DFT results

Crystal & Symmetry & System & Method & Result \\
\hline
SiSrZr & P4/nmm, tetragonal & - & r2SCAN meta-GGA & ρ$_{calc}$ 3.82 g/cc; decomposition energy ΔE$_d$ (compound minus competing phases) 267 meV atom⁻¹; cohesive energy of the solid 4.45 eV per atom; N(E$_F$) 0.27 per eV per atom \\
CaGa$_2$Si$_2$ & P-3m1, trigonal & no spin & r2SCAN meta-GGA & ρ$_{calc}$ 3.74 g/cc; cohesive energy of the solid 3.68 eV per atom; N(E$_F$) 0.152 per eV per atom \\